Computed values

monolayer WS2 on Tl(10-10) | r2SCAN+rVV10 | vacuum-level shift ΔE_vac upon sheet adsorption: 0.520 eV
1L-WS₂/Cd (101̄0) | r2SCAN+rVV10 | vacuum-level shift ΔE_vac upon sheet adsorption: 0.203 eV